Computed values

We ran PBEsol+D3(BJ) on tetragonal SnAgNaBeSe4 (I-4) (remark: doubtful: it includes the strain energy of another functional's geometry) and found that its alloy formation enthalpy from the I-42m parent compounds BeAg2SnSe4 and BeNa2SnSe4 is 2.849 meV/atom.